DFT results

Task: estimate the rev-vdW-DF2 result for SiH2I adsorbed on Si-terminated CoSi2(111) precovered with 1.3 iPr-amd per nm² (1.49 nm² cell, iPr-amd: N,N'-diisopropylacetamidinate).
Answer: total net Bader charge summed over the adsorbate atoms -0.19 e, work function shift upon adsorption 0.12 eV and highest adsorbate normal-mode frequency (harmonic approximation) 2150 1/cm

Q: What does r2SCAN molecular dynamics give for the recoil ejection of AlF from the surface of reconstructed a-Al$_{2}$O$_{3}$ surface with OH, where F has displaced OH at 5.4 per square nanometre (E$_{kick}$ = 21.57 eV away from the surface along its normal, on AlF as a whole incl. bridging ligands, single run, 3 Al-O and 1 F-Al anchoring bonds, Al 2.24 Å below the topmost atom, 1.11 nm² cell, 0 K, fragment tracked as kicked atoms with attached ligands, dissociated ones removed) (remark: a learned potential made the glass)?
A: The magnetization inside the outgoing fragment's atomic spheres at 5.72 fs is 0.00 μB, the magnetization inside the outgoing fragment's atomic spheres at 11.66 fs is 0.00 μB, the magnetization inside the outgoing fragment's atomic spheres at 16.81 fs is 0.00 μB, the magnetization inside the outgoing fragment's atomic spheres at 24.27 fs is 0.00 μB, the magnetization inside the outgoing fragment's atomic spheres at 30.82 fs is 0.00 μB and the magnetization inside the outgoing fragment's atomic spheres at 39.83 fs is 0.00 μB.

Task: estimate the DD-r2SCAN result for a defect pair of H at an interstitial site and Cl at the C position in 4H-SiC (at the k site of C, total magnetic moment 0 μ_B for q = +2 and 1 μ_B for q = +1) (remark: other motions may carry the capture; the carrier moves to other atoms on the way, and a lower barrier may exist; such barriers missed their lab check, and real ones can be far lower).
Answer: Marcus barrier height for electron trapping at the defect with charge +2 0.11 eV

Task: estimate the rev-vdW-DF2 result for Ru(CH$_{2}$CHCHCH$_{2}$)(CO)$_{3}$(a) → Ru(CH$_{2}$CHCHCH$_{2}$)(CO)$_{2}$(a) + CO(a) on Ru(0001) precovered with 1.9 × 10¹⁴ CH$_{2}$CHCHCH$_{2}$/cm² (slab cell with a surface area of 1.59 nm²).
Answer: d$_{TS}$(Ru-O), breaking bond 3.44 Å, transition-state imaginary-mode wavenumber with immobile slab atoms, sign dropped 39 1/cm, net Bader charge of the adsorbate at the transition state -1.40 e and zero-point energy correction to the forward activation energy -0.03 eV

Task: estimate the HSE06 on r2SCAN+rVV10 geometries result for polar orthorhombic (Pca21) ZrO2 with La on 6.25% of the cation sites and compensating vacancies on 1.56% of the O sites ((001) film at +1% biaxial strain, one quasi-random Zr30La2O63 cell, uniform polarization reversal with oxygen crossing the cation planes, through Pbcm) (remark: not checked against measurements).
Answer: ferroelectric switching barrier 163.0 meV per formula unit

Q: What does harmonic transition-state theory on r2SCAN+rVV10//rev-vdW-DF2 give for the reaction Cu(hfac)* → Cu(CF3C(O)CC(CF3)O)* + H* on Al/Cu-terminated θ-CuAl2(101) (hfac: hexafluoroacetylacetonate) (remark: the same calculation in rev-vdW-DF2 missed its lab check on barriers; the barrier may be too low, as DFT didn't follow the whole path)?
A: The log10 k$_{f}$(200 °C) in s⁻¹ is -4.9, the log10 k$_{f}$(300 °C) in s⁻¹ is -1.7, the log10 k$_{f}$(400 °C) in s⁻¹ is 0.7 and the log10 of the site-normalized backward rate constant in s⁻¹ at unit coverages, 300 °C is 0.8.

Task: estimate the LAK on r2SCAN geometries result for an O atom (bonded to 1 In and 3 Ga at 1.86 to 2.45 Å) in amorphous indium gallium oxide with an atomic In:Ga ratio of 1:2 (defect-free quenched configuration #5) (remark: such values missed their lab check; a learned potential made the glass; the sign means little, as η is near 1).
Answer: NQCC C_Q for ¹⁷O -2.40 MHz

Task: estimate the DFT (r2SCAN) result for a Zn atom (bonded to 4 O; 1.99 Å from the defect) at an O vacancy (charge +2; the missing O was bonded to 4 Zn; nearest metals Zn at 1.8 Å, Zn at 1.9 Å, Zn at 2.0 Å, Zn at 2.1 Å and Zn at 3.0 Å) in amorphous In-Zn oxide (In:Zn = 1:3) (remark: such values missed their lab check; a learned potential made the glass).
Answer: ⁶⁷Zn NQCC (C_Q) -14.0 MHz and asymmetry η$_{Q}$ of the quadrupole coupling tensor 0.80

Task: estimate the harmonic transition-state theory on optB88-vdW//rev-vdW-DF2 result for Si$_{2}$H$_{6}$* dissociation into SiH$_{3}$SiH$_{2}$* and H* on Si-terminated Mo$_{3}$Si(110) with 8.9 preadsorbed Cl atoms per nm² (slab cell with a surface area of 1.35 nm²) (remark: the same calculation in rev-vdW-DF2 missed its lab check on clean surfaces' barriers; an adsorbed state may be short-lived; the layer rearranges into a higher form than its reference, and a lower one may exist; no saddle, and the path may rise further).
Answer: log10 k$_{f}$(200 °C) in s⁻¹ -2.8, log10 k$_{f}$(300 °C) in s⁻¹ -0.6 and log10 k$_{f}$(400 °C) in s⁻¹ 1.0

Task: estimate the HSE06 on r2SCAN geometries result for an O atom (bonded to 2 Ga and 1 Zn; 2.73 Å from the defect) at an O vacancy with one H 2.6 Å away (charge -1; as H on metal; the missing O was bonded to 1 In, 1 Ga and 1 Zn; the metals nearest to the vacant site are In at 1.5 Å, Ga at 1.6 Å, Ga at 2.6 Å, Ga at 3.5 Å and Ga at 3.6 Å) in a-InGaZnO$_{4}$ (remark: such values missed their lab check; a learned potential made the glass; the structure isn't a minimum in HSE06; metals trap two of the electrons, and in HSE06 such forms are almost never as stable as charge +1).
Answer: NQCC C_Q for ¹⁷O 4.33 MHz

Q: What does PBE0-D3(BJ) on r2SCAN+rVV10 geometries give for the reaction Si-C + H2 → Si-H + H-C of one molecule with one Si-C bond in hydrogenated amorphous silicon carbonitride (SiCN:H) with 21% H (modelled as Si46N32C26H28) (lowest found in a search over such bonds) (remark: the same calculation in r2SCAN+rVV10 missed its lab check on reaction energies; the glass is a bond-switching model; this glass's gap and easiest reactions may be those of defects)?
A: The product-state energy with the free molecule plus empty glass as the zero of energy (negative = more stable) is -1.77 eV.

Q: What does LAK on r2SCAN geometries give for an O atom (bonded to 4 In; 3.28 Å from the defect) at interstitial H (charge -1; as a hydroxyl; nearest metals In at 2.6 Å, In at 2.7 Å, In at 2.9 Å, In at 3.2 Å and In at 3.2 Å) in a-In$_{2}$O$_{3}$ (remark: such values missed their lab check; a learned potential made the glass; metals trap two of the electrons, and in HSE06 such forms are almost never as stable as charge +1; includes a lasting rearrangement of the glass)?
A: The NQCC C_Q for ¹⁷O is 2.07 MHz.

Q: What does HSE06 at r2SCAN's lattice give for Hf on La's site next to interstitial O in hexagonal La2O3 (P-3m1) (charge -1, C3 but nearly C3v symmetry) (remark: the structure may be metastable in r2SCAN)?
A: The d(O–Hf) at the defect is 1.932 Å.

Q: What does PBEsol on HSE06 geometries give for a defect pair of N at the O position and In at the Sn position in rutile SnO$_{2}$ (P4$_{2}$/mnm) (charge +3, spin 1/2, about C1 symmetry, nucleus: Sn with 6 O at 2.02 to 2.24 Å, 3.1 Å from the atom with the most spin)?
A: The net spin within the atom's Voronoi cell is 0.011 electrons.

Task: estimate the ωB97M-V/SMD//B3LYP-D4 result for the aqueous cleavage of the Ge-O bond of Ge(SiH3)3-OH (a cluster model of SiGe) by F⁻ (3 further explicit waters, etchant at 1 mol/L, associative path) (remark: this method missed its lab check; no saddle was found, so a constrained structure stands in for it).
Answer: electronic energy of the first transition state (Ge-F bond formation) relative to the separated reactants -7.3 kJ mol⁻¹

Q: What does hybrid DFT (HSE06) give for Bi at the Si position in sinoite (Si$_{2}$N$_{2}$O) (charge state -2, total spin 1/2, approximate point group C1) (remark: this charge is never the stable one)?
A: The combined contribution of all bismuth atoms to the net spin magnetisation is 0.55 electrons, the combined contribution of all nitrogen atoms to the net spin magnetisation is 0.31 electrons, the combined contribution of all oxygen atoms to the net spin magnetisation is 0.10 electrons and the combined contribution of all silicon atoms to the net spin magnetisation is 0.05 electrons.

Task: estimate the PBE0-D3(BJ)//ωB97X-D3(BJ) result for the gas-phase dissociation Hf(vinyl)(NMe2)3 → Hf(NMe2)3 + C2H3 (remark: not checked against measurements).
Answer: bond dissociation energy (BDE) at 0 K 3.77 eV

Q: What does DFT (PBEsol) give for P21/c Hf$_{0.25}$Zr$_{0.75}$O$_{2}$ with 12.5% of the cations replaced by Ga, charge-balanced by O vacancies at 3.12% site concentration (fully relaxed Zr$_{21}$Hf$_{7}$Ga$_{4}$O$_{62}$ supercell, one special quasi-random structure) (remark: not checked against measurements)?
A: The minimum pseudocubic lattice parameter is 5.105 Å, the intermediate pseudocubic lattice parameter is 5.156 Å and the long-axis lattice parameter of the pseudocubic cell is 5.291 Å.

Q: What does DFT (r2SCAN) give for an In atom (bonded to 6 O; 2.76 Å from the defect) at interstitial H (charge -1; as a hydroxyl; nearest metals Ga at 2.4 Å, In at 2.8 Å, Zn at 2.9 Å, Zn at 3.0 Å and Ga at 3.6 Å) in amorphous indium gallium zinc oxide with an atomic ratio of In:Ga:Zn = 3:2:1 (remark: not checked against measurements; a learned potential made the glass; it may ionize in a larger cell; metals trap two of the electrons, and in HSE06 such forms are almost never as stable as charge +1; includes a lasting rearrangement of the glass; without the cell's charged background, about 0.2 eV higher per unit of positive charge; with the core hole its sign may differ)?
A: The initial-state In 1s core-level binding energy shift relative to the In average in the defect-free film is 0.08 eV and the initial-state ΔBE(In 1s) vs. the same atom without the defect is 0.27 eV.

Task: estimate the hybrid DFT (HSE06) result for hydrogen interstitial (H_i) in amorphous In-Sb oxide with In:Sb = 5:1 (average over sites) (remark: a learned potential made the glass; not checked against measurements; some of its traps are shallow in r2SCAN, and may ionise in a larger cell).
Answer: energy of a hydroxyl with two nearby trapped electrons relative to the hydride in charge state -1 -1.14 eV

Task: estimate the RPBE result for Mg impurity at the fcc-Al Σ13(510)[001] STGB (areal solute density 1/1.22 nm⁻²) (remark: only its sign in r2SCAN was checked against measurements).
Answer: change in ideal work of separation per segregant atom, Rice-Wang thermodynamic model, segregant at its most favourable site on either fracture surface (negative if embrittling) 0.20 eV

Task: estimate the DFT (r2SCAN) result for mode I cleavage on (210) in LiF (Fm-3m) (separated between two adjacent mixed Li–F layers, originally 0.89 Å apart).
Answer: decohesion energy without relaxation at a separation of 1.05 Å beyond the equilibrium interplanar spacing 1.050 J/m², decohesion energy without relaxation at a separation of 1.4 Å beyond the equilibrium interplanar spacing 1.298 J/m², decohesion energy without relaxation at a separation of 1.9 Å beyond the equilibrium interplanar spacing 1.504 J/m², decohesion energy without relaxation at a separation of 2.6 Å beyond the equilibrium interplanar spacing 1.630 J/m², decohesion energy without relaxation at a separation of 3.6 Å beyond the equilibrium interplanar spacing 1.678 J/m² and rigid separation energy in the large-separation limit 1.691 J/m²

Task: estimate the hybrid DFT (HSE06) result for a Si dangling bond (backed by two Si and one Ge) with added OH near the interface of SiO2 on Si0.5Ge0.5(001) strained to Si (Si$_{0.5}$Ge$_{0.5}$ side of interface 2, d = 0.8 Å) (remark: one site in one model; the site was built around H, so may be tight; a lower structure may be missing; its depth differs with its charge; not checked against measurements).
Answer: OH binding energy (positive = bound) vs. the free radical, charge state 0 before and after 4.44 eV, OH removal energy to a free OH radical with E$_{F}$ at the Si$_{0.5}$Ge$_{0.5}$ valence-band maximum 4.44 eV, ΔE$_{b}$ (positive if bound) vs. free •OH, E$_{F}$ = (E$_{VBM}$ + E$_{CBM}$)/2 of Si$_{0.5}$Ge$_{0.5}$ 4.44 eV and binding energy relative to the gas-phase OH radical (positive when bound), Fermi energy at the CBM of Si$_{0.5}$Ge$_{0.5}$ 4.11 eV

Task: estimate the r2SCAN+rVV10 result for N$_{2}$ adsorbed on aminated monoclinic HfO$_{2}$(001), with 3.8 bridging NH$_{2}$ and 3.8 bridging OH per nm² (intact molecule, surface coverage 0.95 nm^-2) (remark: the surface is metastable, as it has a lower form).
Answer: q$_{ads}$ (Bader, net) -0.02 e and vacuum level shift ΔE$_{vac}$ due to adsorption -0.10 eV

Task: estimate the hybrid DFT (HSE06) result for Ni at the Hf position in hafnon (HfSiO$_{4}$) (charge -2, spin 1, about C2v symmetry, nucleus: Hf with 8 O at 2.06 to 2.31 Å, 3.43 Å from the atom with the most spin, mean of 2 alike) (remark: hardly checked against measurements for such a metal; the isotropic part lacks core polarization).
Answer: ¹⁷⁷Hf isotropic hyperfine parameter a$_{iso}$ -1.11 MHz and ¹⁷⁷Hf dipolar HFC A$_{dip}$ (A∥ = A$_{iso}$ + 2A_dip) 0.09 MHz

Q: What does HSE06 on r2SCAN+rVV10 geometries give for vacancy-compensated Tb-doped Pca2₁ Hf$_{0.5}$Zr$_{0.5}$O$_{2}$, Tb on 18.8% of cation sites and vacancies on 4.69% of O sites (cell relaxed to zero stress, single Hf$_{13}$Zr$_{13}$Tb$_{6}$O$_{61}$ SQS, lowest-energy polarization inversion path found with no imposed uniformity, 32 f.u.) (remark: the polar phase is strongly distorted; a more distorted form of the stress-free polar phase is lower; 4f levels left out)?
A: The calculated E$_{gap}$ (at the transition state) is 4.60 eV.

Q: What does HSE06 on r2SCAN geometries give for H_O-doped cubic SrTiO$_{3}$ (Pm-3m) at 2.08% O-site occupancy (1.0×10^21 cm^-3) (periodically repeated neutral dopants, lattice constants fixed at the undoped r2SCAN values, no SOC) (remark: not checked against measurements)?
A: The host-core-aligned shift of the valence band maximum (VBM) with doping is -0.071 eV, the valence-band-edge spectral weight after doping is 94 %, the H character of the VBM is 0.0 %, the shift of the conduction band minimum on doping, referenced to the host atomic cores is 0.053 eV, the conduction-band-edge spectral weight after doping is 99 % and the H character at the bottom of the conduction band is 0.0 %.

Q: What does PBEsol ΔSCF on r2SCAN+rVV10 geometries give for a C atom (bonded to 2 H and C, and to Si of the surface) of intact adsorbed GaEt3 on β-Si$_{3}$N$_{4}$ (0001) surface without adsorbates (coverage = 0.67/nm2) (remark: its lab check passed, but had no case like this; the surface is metastable, as it has a lower form; partly dissociated, with a bond stretched by over 18%; at best metastable, as a reacted form is lower)?
A: The C 1s binding energy (referenced to the vacuum level of the adsorbate-free surface, calibrated to one measured line) is 290.16 eV.

Q: What does ωB97M-V/SMD//B3LYP-D4 give for the breaking of the Sc-O bond in a cluster model of Sc$_{2}$O$_{3}$, Sc(OH)F(H$_{2}$O)-OSc(OH)$_{2}$(H$_{2}$O), on reaction with HF$_{2}$⁻ in the aqueous phase (with 3 extra explicit water molecules and 1 M etchant, route where the new group first attaches to the metal) (remark: this method missed its lab check; includes the metal's uptake of water; the metal may hold too few waters; forms with a further bridge, which can be much lower, were left out)?
A: The Gibbs free energy of the reactant complex relative to the separated reactants at 25 °C is -79.7 kJ mol⁻¹, the G$_{rel}$ of the 1st TS (forming Sc–F bond, 25 °C, zero at separated reactants) is -67.3 kJ mol⁻¹ and the ΔG of INT3 vs. separated reactants (bond intact, new ligand other than H2O on the metal, 25 °C) is -109.9 kJ mol⁻¹.

Q: What does r2SCAN ΔSCF on r2SCAN+rVV10 geometries give for a Si atom (bonded to 3 C and N) of intact adsorbed SiMe3(NMe2) on AlN(0001) slab with three F adatoms per four first-layer Al atoms (coverage = 1.00/nm2) (remark: its lab check passed, but had no case like this; the slab has an unscreened polarization field; the slab's own field lowers the top's lines by roughly 0.55 eV against the substrate's; a bond of the surface opens)?
A: The Si 2p3/2 binding energy (referenced to the vacuum level of the adsorbate-free surface, calibrated to one measured line) is 106.84 eV.

Q: What does r2SCAN with semicore states give for an In atom (bonded to 6 O at 2.14 to 2.31 Å) (the lower in coupling of 2 such) in amorphous In-Ga-Zn oxide (In:Ga:Zn = 10:1:1) (defect-free, quenched sample 7) (remark: such values missed their lab check, which had only other elements; a learned potential made the glass)?
A: The ¹¹⁵In quadrupolar coupling constant C_Q is 177 MHz.

Task: estimate the B3LYP-D4/C-PCM result for the aqueous cleavage of the Ge-Si bond of Ge(OH)-Si at a corner of a ten-atom cage cut from silicon and capped with H, as on a (111) face, with Si elsewhere (a cluster model of SiGe) by HF (adduct-free direct pathway, 1 M etchant, 3 added explicit waters) (remark: this method missed its lab check; ωB97M-V's barriers for Ge and SiGe are far above those from measured etch rates).
Answer: Gibbs free energy at 25 °C of the upper point relative to the lower point (points taken from the ωB97M-V barrier) 157.6 kJ mol⁻¹